Simulation summary

Calculations on polar orthorhombic (Pca21) HfO2 with N on 3.12% of the anion sites and F on 3.12% of the anion sites (fully relaxed (zero stress), Hf32O60N2F2 supercell, single ferroelectric domain, Voigt axes 1 ∥ long lattice vector and 3 ∥ P counted from fluorite) with r2SCAN (remark: not checked against measurements) yield an elastic constant C11 of 390 GPa, an elastic constant C22 of 415 GPa, an elastic constant C33 of 417 GPa, an elastic constant C23 of 137 GPa, an elastic constant C13 of 112 GPa and an elastic constant C12 of 147 GPa.

With LDA, we obtain for polar orthorhombic (Pca21) ZrO2 with Dy on 12.5% of the cation sites and compensating vacancies on 3.12% of the O sites (stress-free, one quasi-random Zr28Dy4O62 cell, single domain, axis 1 the long one and 3 along the polarization as counted from fluorite) (remark: not checked against measurements; a more distorted form of the stress-free polar phase is lower) an elastic constant C11 of 336 GPa, an elastic constant C22 of 374 GPa, an elastic constant C33 of 384 GPa, an elastic constant C23 of 143 GPa, an elastic constant C13 of 135 GPa and an elastic constant C12 of 157 GPa.